First-principles data

compound; space group; method; calculated lowest direct bandgap [eV]; bandgap calculated with spin–orbit coupling (SOC) [eV]
triclinic Cu4Al20TeS31; P1, no. 1; HSE06; 2.74; 2.72